Calculated properties

CaTm₅MgS₈ (Immm) by r2SCAN => enthalpy of formation -2.25 eV/atom
Hf₂Si₃ (114) surface (I-4m2) by r2SCAN+rVV10 => γ_surf 1.87 J/m²
zirconium silicon selenide (P4/nmm) by PBEsol => bulk resistivity at room temperature 21.1 micro-ohm cm
CoNiBe2 (Fm-3m) by r2SCAN+rVV10 => magnetization M 0.00 μB/atom